With GGA-PBEsol, we obtain for orthorhombic ordered Sn$_{0.1}$Ge$_{0.1}$Si$_{0.8}$ (Imm2) (-1% uniaxial deformation along [001]) an energy relative to the unstrained cell of 0.714 meV/atom and a uniaxial stress, positive in tension of -1.032 GPa.

Calculations on trigonal strontium copper tin antimonide SrCu$_{2}$SnSb$_{2}$ (P$\bar{3}$m1) with r2SCAN+SOC yield a density of states within about 0.2 eV of the Fermi level of 0.153 states/eV per atom.

Calculations on cotunnite-type CaH2 (Pnma) with LDA yield an energy relative to the rutile structure of -185.7 meV/atom.

With rev-vdW-DF2, we obtain for trigonal H$_{8}$TiN$_{2}$F$_{6}$ (P$\bar{3}$m1) (at a pressure of 3 GPa) an onset of strong absorption (10 per μm) of 4.970 eV, a reflectance at 589 nm of 6.679 %, a refractive index at 589 nm of 1.697, an extinction coefficient at 589 nm of 0.000, a refractive index at 193 nm of 1.329 and an extinction coefficient at 193 nm of 0.393.

With vdW-DF, we obtain for thiourea (CH4N2S) (Pnma) (at 4 GPa) a mean electron effective mass of 1.32 m_e.

With GGA-PBEsol, we obtain for hexagonal zirconium oxide Zr$_{3}$O (P6$_{3}$22) an elastic constant C33 of 243.6 GPa, an elastic constant C44 of 78.76 GPa, a Poisson's ratio (Hill average) of 0.307, a longitudinal speed of sound in a polycrystal of 5.750 km/s, a transverse speed of sound in a polycrystal of 3.035 km/s and an elastic Debye temperature of 389.8 K.

Calculations on YGaCl6 (R-3) with r²SCAN yield a shear modulus (Hill average) of 20.50 GPa, a Young's modulus (Hill average) of 49.89 GPa, an elastic constant C11 of 50.63 GPa, an elastic constant C12 of 7.30 GPa and an elastic constant C13 of 22.92 GPa.

With HSE, we obtain for Zn9Se8 (Fm-3m) (on the lattice of Co9Se8) a computed band gap of 0.00 eV.

With CHGNet 0.3.0 (machine-learned potential), we obtain for tetragonal yttrium chromium aluminum oxide Y$_{2}$CrAlO$_{6}$ (P4/mmm) (remark: not the ground state) a volume of 10.9 Å³/atom.

Calculations on 87R-SiC (R3m) (+0.75% uniaxial deformation along [1$\bar{1}$00]) with GFN1-xTB (tight binding) yield a computed band gap of 2.24 eV. In the lab, unstrained SiC (4H, P63mc) shows a band gap of 3.2 eV (300 K).

Calculations on orthorhombic InSbTe$_{2}$ (Imma) with PET-OMAD-S (machine-learned potential) yield a transverse speed of sound in a polycrystal of 1.628 km/s and an elastic Debye temperature of 174.6 K.

With PBEsol+DMFT, we obtain for tetragonal CrSrPO$_{2}$ (P4/mmm) (at a pressure of 4 GPa) a largest lasting moment of a d shell in the paramagnet of 1.578 μB, a largest instantaneous moment of a d shell of 2.310 μB and a mass enhancement of the quasiparticles of 3.090.

Calculations on trigonal cadmium tin sulfide CdSnS (P3m1) with HSE yield a computed band gap of 0.00 eV.

With LDA, we obtain for cubic iridium silicide IrSi$_{2}$ (Fm$\bar{3}$m) a density of states within about 0.2 eV of the Fermi level of 0.320 states/eV per atom, a mean Fermi velocity of 8.277 10⁵ m/s, a shear modulus (Hill average) of 24.65 GPa, a Young's modulus (Hill average) of 70.94 GPa, an elastic constant C11 of 213.3 GPa and an elastic constant C12 of 182.4 GPa.

Calculations on SrNbPO2 (P4/mmm) with HSE (remark: doubtful: it includes the strain energy of another functional's geometry) yield a formation energy of -2.00 eV/atom.

With HSE, we obtain for PbSnCdTe3 (Imm2) a density of states within about 0.2 eV of the Fermi level of 0.056 states/eV per atom.

With r²SCAN, we obtain for orthorhombic Ba$_{2}$ZnAsBi (Cmc2$_{1}$) a volume of 34.9 Å³/atom.

With GGA-PBEsol, we obtain for rhombohedral Sn$_{3}$GeSi$_{10}$ (R3m) a volume of 23.0 Å³/atom.

Calculations on tetragonal Zr-Ti-Ir-Cu compound ZrTiIr$_{4}$Cu$_{2}$ (P4/mmm) (under biaxial strain of +1% in the (100) plane) with GGA-PBEsol yield a density of states within about 0.4 eV of the Fermi level of 0.712 states/eV per atom, an energy relative to the unstrained cell of 2.605 meV/atom and a mean in-plane stress, positive in tension of 3.291 GPa.

With rev-vdW-DF2, we obtain for trigonal Ga$_{8}$TeSe$_{4}$S$_{3}$ (P3m1) (under biaxial strain of -0.8% in the (0001) plane) a volume of 24.1 Å³/atom.

Calculations on hexagonal Nb$_{3}$Zr$_{3}$Ge$_{2}$Si (P$\bar{6}$2m) with SevenNet-0 (machine-learned potential) yield a shear modulus (Hill average) of 37.91 GPa, a Young's modulus (Hill average) of 104.9 GPa, an elastic constant C11 of 202.8 GPa, an elastic constant C12 of 130.3 GPa, an elastic constant C13 of 121.6 GPa and an elastic constant C33 of 199.8 GPa.

Calculations on LaMn2SiN (Cmcm) with PET-OMat-S (machine-learned potential) yield a lowest optical phonon at the zone centre (negative if imaginary) of 117.4 cm⁻¹.

Calculations on tetragonal Nb-Co-Al compound NbCo$_{2}$Al (P4/mmm) with r²SCAN yield an elastic Debye temperature of 515.4 K.

With evGW@r2SCAN, we obtain for monoclinic ordered Ge$_{1.5}$Si$_{1.5}$N$_{4}$ (C2) a computed smallest direct gap of 5.575 eV.

Calculations on Cd4Zn2S3Te3 (Cm) (+0.5% biaxial strain in the (001) plane) with GGA-PBEsol yield a volume of 27.0 Å³/atom.

Calculations on monoclinic cobalt niobium germanide Co$_{2}$Nb$_{3}$Ge$_{4}$ (C2/m) with r²SCAN yield a computed band gap of 0.00 eV.

With GGA-PBEsol, we obtain for RuCoPbO6 (P312) a density of states within about 0.4 eV of the Fermi level of 0.565 states/eV per atom, a spin polarisation near the Fermi level of 11.42 % and a largest spin moment on one atom of 0.637 μB.

Calculations on trigonal sodium manganese fluoride Na$_{2}$MnF$_{6}$ (P$\bar{3}$1m) (FM spin arrangement) with r²SCAN yield a volume of 12.2 Å³/atom.

Calculations on PdS2Cl6 (P-1) with PET-MAD-S 1.6 (machine-learned potential) (remark: doubtful: it includes the strain energy of another functional's geometry) yield a formation energy of -0.42 eV/atom.

Calculations on NbMo2Te6 (C2/m) with r2SCAN+rVV10 (remark: doubtful) yield a density of states within about 0.2 eV of the Fermi level of 0.276 states/eV per atom.

With HSE, we obtain for CV2 (P-3m1) (+2% biaxial strain in the (11-20) plane) a computed band gap of 0.00 eV. Experimentally, unstrained VC0.5 (alloy, orthorhombic, Pbcn) has a band gap of 0 eV (a metal, no gap).

With r2SCAN+D3(BJ), we obtain for orthorhombic tin oxide SnO (Pmn2$_{1}$) (under biaxial strain of -0.5% in the (100) plane) a mean electron effective mass of 0.35 m_e.